Q: What does HSE06 on r2SCAN geometries give for an In atom (bonded to 6 O at 2.07 to 2.35 Å) (the lower in coupling of 2 such) in amorphous mixed oxide of indium, gallium and zinc in the atomic proportions 3:1:1 (defect-free, quenched sample 7) (remark: such values missed their lab check, which had only other elements; a learned potential made the glass)?
A: The quadrupole coupling C_Q of ¹¹⁵In is -159 MHz.

Q: What does r2SCAN with half a core hole give for an O atom (neighbours Ga at 1.86 Å (which has 4 O), In at 2.08 Å (5 O), In at 2.17 Å (6 O)) in a-InGaZnO₄ (cooling rate 3 K/ps) (defect-free, quenched sample 8, 1 eV broadening, energy scale calibrated to ZnO's measured peak) (remark: not checked against measurements; a learned potential made the glass)?
A: The peak cross-section of the O K-edge absorption (1st of 2 peaks) is 0.96 Mb and the peak cross-section of the O K-edge absorption (2nd of 2 peaks) is 1.32 Mb.

Task: estimate the r2SCAN+rVV10 result for the etch step (*O)3SiF + H(g) → (*O)2SiHF + *O• (H• breaking the Si-O back bond, from the Si side) on (101)-oriented SiO₂ in the alpha-cristobalite phase with 4.9 surface F atoms per nm² (1.63 nm² cell) (remark: not checked against measurements).
Answer: adsorption energy before reaction (negative if bound) -0.08 eV

Q: What does r2SCAN ΔSCF on r2SCAN+rVV10 geometries give for a Ti atom (bonded to 4 Cl, and to O of the surface) of intact adsorbed TiCl4 on clean (1̄11)-oriented monoclinic ZrO₂ surface (coverage 0.75 per nm²) (remark: not checked against measurements; less sure, as electrons probably drifted into a level that the hole pulls down; less sure for a transition metal in a compound)?
A: The core-level Ti 2p3/2 binding-energy shift (relative to Ti bonded to 4 Cl in gaseous TiCl4) is -1.76 eV and the final-state (screening) part of the Ti 2p3/2 shift (relative to Ti bonded to 4 Cl in gaseous TiCl4) is -1.50 eV.